## orthorhombic Lu₂Rh₅B₄ in Fmmm, #69
r2SCAN results
E_form: -0.76 eV per atom

## monoclinic Ti₁₀BC₅Si₄ in P2/m, #10
r2SCAN results
E_form: -0.88 eV per atom

## orthorhombic LaCe₂Fe₃Ge₉ in Fmm2, #42
LDA results
E_form: -0.60 eV per atom

## tetragonal Rh₂AgSn₂ in P4/mbm, #127
BEEF-vdW results
remark: doubtful: it includes the strain energy of another functional's geometry
E_form: -0.29 eV per atom

## cubic Ti₆TlSnC₂ in Fm3̄m, #225
LDA results
E_form: -0.64 eV per atom

## monoclinic Sc₃Ag₂Ga₄ in C2/m, #12
r2SCAN results
E_form: -0.54 eV per atom

## monoclinic ordered Ru₅Si₀.₅Ge₀.₅ in C2/m, #12
PBEsol results
E_form: 0.02 eV per atom

## tetragonal RuPt₈ in I4/mmm, #139
vdW-DF2 results
E_form: 0.02 eV per atom

## orthorhombic Cr₃MoFe₂ in Amm2, #38
PBEsol results
E_form: 0.08 eV per atom

## CaSn2Bi2 in R-3m
PBEsol results
E_form: -0.30 eV per atom

## Nb6CuP2 in P-62m
HSE06 results
E_form: -0.51 eV per atom

## Cr2Hf2C3 in C2/m
r2SCAN results
E_form: -0.59 eV per atom

## orthorhombic ordered Cs₀.₅Rb₀.₅SrCl₃ in Cmmm, #65
PET-OMat-S+D3(BJ) (machine-learned potential) results
E_form: -2.58 eV per atom

## monoclinic ordered Ba₁.₅Ca₀.₅PdO₃ in C2, #5
MACE-MPA-0 (machine-learned potential) results
E_form: -2.07 eV per atom

## orthorhombic ordered Cd₀.₄Zn₀.₆S₀.₄Se₀.₆ in Imm2, #44
HSE06 results
E_form: -0.84 eV per atom

## cubic TiW₂Mn in F4̄3m, #216
HSE06 results
remark: doubtful: it includes the strain energy of another functional's geometry
E_form: 0.41 eV per atom

## triclinic ordered Ta₀.₂₅Nb₀.₇₅P₂ in P1, #1
MACE-MPA-0 (machine-learned potential) results
E_form: -0.69 eV per atom

## beta-NaGaO₂
PBEsol+D3 results
remark: doubtful: it includes the strain energy of another functional's geometry
E_form: -1.99 eV per atom

## monoclinic ordered MoS₀.₅SeTe₀.₅ in Cm, #8
r2SCAN+rVV10 results
remark: doubtful: it includes the strain energy of another functional's geometry
E_form: -0.69 eV per atom

## trigonal RuRhCoAl₃ in P3m1, #156
HSE06 results
remark: doubtful: it includes the strain energy of another functional's geometry
E_form: -0.94 eV per atom

## tetragonal ScZr₃Cu₄ in P4/mmm, #123
r2SCAN+SOC results
remark: doubtful: it includes the strain energy of another functional's geometry
E_form: -0.14 eV per atom

## orthorhombic Ba₂Sn₂S₃O₃ in Fmmm, #69
SCAN results
remark: doubtful: it includes the strain energy of another functional's geometry
E_form: -1.68 eV per atom

## orthorhombic ordered Ba₀.₇₅Ca₀.₂₅S in Cmmm, #65
PET-OMat-S (machine-learned potential) results
E_form: -2.05 eV per atom

## VMoNbS6 in Cm, sheet, 1 layer
rVV10 results
E_form: -0.94 eV per atom